Calculated properties

We ran AM05 on Ti4PdPt3Sn2Si2 in Cmm2 and found that its reciprocal of the direction-averaged inverse hole effective mass is 0.795 mₑ.
When HfThSi₂O₈ in I4̄m2 is calculated with DFT-PBEsol, the reciprocal of the direction-averaged inverse hole effective mass is 1.210 mₑ, the shear modulus (VRH average) is 77.67 GPa, the isotropic Young's modulus in the Voigt–Reuss–Hill (VRH) scheme is 205.9 GPa, the highest zone-center phonon frequency of the computed cell is 997.0 cm^-1, the mixing enthalpy with respect to I41/amd ThSiO₄ and I41/amd HfSiO₄ is 65.05 meV per atom and the isotropic Poisson ratio (VRH) is 0.326.